DFT results

HfTi2VSe8 [P2/m], sheet, 2 layers by r2SCAN => density of electronic states g(E) within roughly 0.2 eV on either side of the Fermi level 0.308 states/eV per atom, degree of spin polarisation around EF 71.68 %, maximum local spin moment 1.408 Bohr magnetons